DFT results

harmonic transition-state theory on optB88-vdW//rev-vdW-DF2 predicts that the Ir(hfac)(CO)<sub>2</sub>* → Ir(CF<sub>3</sub>C(O)CC(CF<sub>3</sub>)O)(CO)<sub>2</sub>* + H* step on an iridium(111) surface precovered with 4.3 C<sub>2</sub>H<sub>5</sub> per nm² (1.61 nm² cell, hfac: hexafluoroacetylacetonate) (remark: the same calculation in rev-vdW-DF2 missed its lab check on clean surfaces' barriers; the barrier may be too high, as the path starts above the reactants' lowest state; may be too fast, as any rise to the separated fragments isn't counted) has a log10 of the forward rate coefficient in s⁻¹ at 200 °C of -3.9, a log10 of the forward rate coefficient in s⁻¹ at 300 °C of -1.0 and a log10 of the forward rate coefficient in s⁻¹ at 400 °C of 1.1.

harmonic transition-state theory on r2SCAN+rVV10//rev-vdW-DF2 predicts that the reaction MoHCp(CO)3* → MoH(CO)3* + (Cp)* on Mo(110) precovered with 11.4 O per nm² (simulation cell of 1.75 nm² in the surface plane) (remark: the same calculation in rev-vdW-DF2 missed its lab check on clean surfaces' barriers; the layer has a lower arrangement that the search missed; the barrier may be far too high, as the path may not begin at the reactant's lowest pose; the layer rearranges into a higher form than its reference, and a lower one may exist; DFT didn't follow the whole path; may be too fast, as any rise to the separated fragments isn't counted) has a common logarithm of the reaction probability per surface collision from the gas phase at 300 °C, layer blocking not included of -15.3.

HSE06 ΔSCF on r2SCAN+rVV10 geometries predicts that a surface Hf atom (bonded to 7 O, and to O of the adsorbate; 4.6 Å below the adsorbate-free surface's top heavy atom) beside reacted HCOOH (split into CHO2 (on Hf) and H (on O)) on amorphous HfO2 with 6.7 F per nm² (coverage 0.84 per nm²) (remark: its lab check passed, but had no case like this; one small patch, and a learned potential made the glass; the surface is metastable, as it has a lower form; other products may be lower; less sure for a transition metal in a compound) has a ΔBE(Hf 4f7/2) vs. the substrate peak of -0.18 eV.

HSE06 predicts that a vacancy of Sc in cubic Sc2O3 (Ia-3) (on the Sc site with 6 O neighbours at a mean 2.12 Å, net spin 0 μB at charge +1 and 1 μB at charge 0) (remark: the spin is unsure; may be a broken-symmetry spin state; such energies were too low in their lab check) has a vertical emission energy for radiative electron capture at charge state +1 of 3.52 eV and an E<sub>opt</sub> (vertical), hole photoionization to the valence band from charge +1 of 2.19 eV.

RPBE//rev-vdW-DF2 predicts that HCHO adsorbed on Rh(111) precovered with 1.9 (EtCp) per nm² (1.57 nm² cell) (remark: the same calculation in rev-vdW-DF2 missed its lab check on clean surfaces) has an adsorption energy E<sub>ads</sub> (negative = bound) of -0.09 eV.

r2SCAN on r2SCAN+rVV10 geometries predicts that a Cl atom (bonded to Si; one of 2 alike) of intact adsorbed SiCl2 on Si(100)-(2×1) slab with one OH at the same end of every dimer in a row and one H at the opposite end (adsorption density 0.85 nm⁻²) (remark: the surface is metastable, as it has a lower form; at best metastable, as a reacted form is lower) has a ground-state QTAIM charge of Cl of -0.77 e, a QTAIM charge of Cl in the presence of the core hole, including the hole's charge of -0.03 e, an increase in the adsorbate's Bader electron population with the core hole (an overestimate of the charge transfer) of 0.14 and a peak-to-peak variation of the initial-state chlorine 2p3/2 shift among like atoms of 0.13 eV.

HISS predicts that a complex of Al on a lattice site and Al on a lattice site in germanium (Ge) (spin magnetic moments of 0 and 1 μB in charge states 0 and -1, respectively) (remark: a lower electronic state was found; the pair isn't bound at some charges; the carrier changes its orbital on the way; such barriers missed their lab check, and real ones can be far lower) has a classical hole trapping barrier from configuration-coordinate potential energy curves, defect charge -1 before capture of 0.02 eV.

LAK on r2SCAN geometries gives an O atom (bonded to 3 Ga; 3.81 Å from the defect) at interstitial H (charge -1; as a hydroxyl; nearest metals Ga at 2.5 Å, Zn at 2.6 Å, Zn at 2.7 Å, Zn at 2.8 Å and Ga at 2.8 Å) in amorphous GaZnO_x (Ga/Zn = 1/2) (remark: such values missed their lab check; a learned potential made the glass; metals trap two of the electrons, and in HSE06 such forms are almost never as stable as charge +1) a ¹⁷O C_Q of 5.38 MHz.